{"formula": "cubic Ir7Ni", "sg": "Fm-3m, cubic", "case": "uniaxial [110] strain of +1.5%", "xc": "PET-OMat-S (machine-learned potential)", "volume per atom [Å³ per atom]": 14}